Computed values

[PBE+SOC] ZrSeTe [P3m1], sheet, 5 layers: D(E) averaged from about 0.2 eV below to about 0.2 eV above EF = 0.270 states/eV per atom
[DFT (PBEsol)] L10 FePt [P4/mmm], (110) surface, 11.4 Å film: D(E) averaged from about 0.2 eV below to about 0.2 eV above EF = 0.889 states/eV per atom, largest local spin magnetic moment μ_spin = 3.055 μ_B
[DFT (PBE)] tetragonal TiNbCN [P4/mmm]: D(E) averaged from about 0.2 eV below to about 0.2 eV above EF = 0.374 states/eV per atom, Fermi velocity averaged over the Fermi surface = 7.303 10⁵ m/s
[DFT (PBE)] (112̄0) rhombohedral PdNi surface [R3̄m], 8.0 Å slab: D(E) averaged from about 0.2 eV below to about 0.2 eV above EF = 1.596 states/eV per atom, spin polarization near the Fermi level = -80.63 %, largest local spin magnetic moment μ_spin = 0.937 μ_B